{"formula": "Si(100)-(2×1):Cl with one Cl on each dimer atom", "case": "etch step Cl(g) → Cl (on its neighbour Si), with the surface's Si-Si parted (the first reaction of Cl• near the C-Si back bond of (*Si)2CCl2; once the site has reacted with 1 Cl2; C in place of the reacting Si atom), lateral cell area of 1.18 nm²", "xc": "r²SCAN+rVV10", "remark": "a structure isn't fully relaxed; includes the strain of a crowded layer; its electronic state is in doubt; the etchant has already bound at the start; the saddle may be that of another motion", "zero-point correction to the activation barrier (from an intermediate) [eV]": -0.03}
{"formula": "Ge(100)-(2×1), with one H on each dimer atom", "case": "reaction Ge-H* + Ta(NMe2)5 → Ge-NMe2* + TaH(NMe2)4 (ligand's swap with surface hydrogen), 1.28 nm² cell", "xc": "r²SCAN+rVV10", "remark": "the saddle covers only part of the step", "zero-point correction to the activation barrier (from the adsorbed state) [eV]": 0.01, "zero-point correction to the transition-state energy (relative to the separated reactants) [eV]": 0.02}
{"formula": "α-cristobalite SiO2(101) with 4.9 single Si-OH groups per nm²", "case": "reaction O-VCl3* + H2O → O-VCl2(OH)* + HCl (co-reactant's ligand exchange; following O-H* + VCl4 → O-VCl3* + HCl; the grafted V is bonded to one O and one OH of the surface), 1.63 nm² slab cell", "xc": "r²SCAN+rVV10", "zero-point correction to the activation barrier (from the adsorbed state) [eV]": -0.13, "zero-point correction to the transition-state energy (relative to the separated reactants) [eV]": -0.01, "zero-point correction to the adsorption energy before reaction [eV]": 0.12, "zero-point correction to the reaction energy (from the separated reactants to the separated products) [eV]": -0.07}
{"formula": "otherwise clean InN(11-20)", "case": "reaction H2O(g) + CH3* → OH* + CH4(g) (exchange with a surface group; the molecule's H atom bonds to the surface group's C atom, and the rest of the molecule stays on the surface) at a surface In atom, a neighbouring N bears H, 1.40 nm² cell", "xc": "r²SCAN+rVV10", "zero-point correction to the activation barrier (from the adsorbed state) [eV]": -0.13, "zero-point correction to the transition-state energy (relative to the separated reactants) [eV]": -0.03, "zero-point correction to the adsorption energy before reaction [eV]": 0.10, "zero-point correction to the reaction energy (from the separated reactants to the separated products) [eV]": 0.03}
{"formula": "α-Al2O3(0001) hydroxylated to 15.3 bridging OH/nm²", "case": "reaction O-Si(OEt)3* + H2O → O-Si(OH)(OEt)2* + EtOH (co-reactant's ligand exchange; following O-H* + Si(OEt)4 → O-Si(OEt)3* + EtOH; the grafted Si is bonded to one O of the surface), periodic cell with a 1.37 nm² cross section", "xc": "r²SCAN+rVV10", "zero-point correction to the activation barrier (from the adsorbed state) [eV]": -0.01, "zero-point correction to the transition-state energy (relative to the separated reactants) [eV]": 0.09, "zero-point correction to the adsorption energy before reaction [eV]": 0.10, "zero-point correction to the reaction energy (from the separated reactants to the separated products) [eV]": 0.07}
{"formula": "Si(001) 2x1 (rest of the surface covered with H)", "case": "reaction CH3* + H* → CH4(g) (recombinative desorption) at facing atoms of two dimer rows (Si-CH3 and Ge-H), periodic cell with a 2.36 nm² cross section", "xc": "r²SCAN+rVV10", "zero-point correction to the activation barrier [eV]": -0.06, "zero-point correction to the reaction energy (to the separated products) [eV]": 0.02}
{"formula": "β-phase Si3N4(0001) at coverages of 6.0 NH2 nm⁻² and 6.0 NH nm⁻²", "case": "reaction Si-N-H* + AlMe3 → Si-N-AlMe2* + CH4 (next cycle's ligand exchange; following N-H* + SiCl4 → N-SiCl3* + HCl and then N-SiCl3* + NH3 → N-SiCl2(NH2)* + HCl and then N-SiCl2(NH2)* + NH3 → N-SiCl(NH2)2* + HCl and then N-SiCl(NH2)2* + NH3 → N-Si(NH2)3* + HCl; the grafted Si is bonded to one NH of the surface), periodic cell with a 1.50 nm² cross section", "xc": "r²SCAN+rVV10", "zero-point correction to the activation barrier (from the adsorbed state) [eV]": -0.06, "zero-point correction to the transition-state energy (relative to the separated reactants) [eV]": -0.01, "zero-point correction to the adsorption energy before reaction [eV]": 0.05, "zero-point correction to the reaction energy (from the separated reactants to the separated products) [eV]": 0.04}